Simulation summary

formula; symmetry; system; theory; average outward movement of the atoms coordinating the defect site [angstrom]; largest atomic shift in the host crystal [angstrom]
LaPd5; P6/mmm; neutral palladium vacancy (V_Pd) (8-fold site), 36-atom cell; PBEsol; -0.095; 0.154
InGaO3; R32; neutral indium vacancy (V_In), 40-atom cell; PBEsol; 0.149; 0.406
ScIn2GaO6; R3; neutral scandium vacancy (V_Sc), 40-atom cell; PBE; 0.205; 0.373
Sr2HfRuO6; I4/m; neutral strontium vacancy (V_Sr), 30-atom cell; PBEsol; 0.041; 0.326
PdNiSi2; Pmn21; neutral Pd-on-Ni antisite, 32-atom cell; PBEsol; 0.058; 0.126
HfTiSi4; F222; neutral Si vacancy (14-fold site), 36-atom cell; PBEsol; -0.028; 0.256
ScZr2CN2; P3m1; neutral zirconium vacancy (V_Zr) (next to 3 C and 3 N), 24-atom cell; PBEsol; 0.095; 0.129
Ge2SiN4; Cc; neutral nitrogen vacancy (V_N) (site 4 of 4), 28-atom cell; r²SCAN; -0.115; 0.208
Ga2SeS; P3m1; neutral gallium vacancy (V_Ga) (site 8 of 8), 48-atom cell; PBE+D3(BJ); 0.020; 0.941
LaIrIn5; P4/mmm; neutral Ir-on-In antisite (11-fold site), 28-atom cell; PBE; -0.140; 0.551
Li2Fe2PAs; P4mm; neutral lithium-on-phosphorus antisite defect (Li_P), 24-atom cell; PBEsol; -0.099; 0.395
Hf2SnSiO8; I-4m2; neutral tin vacancy (V_Sn), 48-atom cell; r²SCAN; 0.054; 0.191
ThTc2Si2; I4/mmm; neutral silicon-on-technetium antisite defect (Si_Tc), under +1.6% of biaxial strain in the (001) plane (on the ordered crystal's own axes), 25-atom cell; PBEsol; 0.093; 0.116
In3GaAs4; P-43m; neutral arsenic-on-indium antisite defect (As_In), 32-atom cell; PBE; -0.026; 0.034
epsilon-FeSi-type nickel monosilicide; -; neutral silicon vacancy (V_Si), 32-atom cell; PBEsol; 0.069; 0.109
Ga3Al2AsSb4; Imm2; neutral Ga-on-Al antisite (next to 2 As and 2 Sb), 50-atom cell; r²SCAN; -0.002; 0.007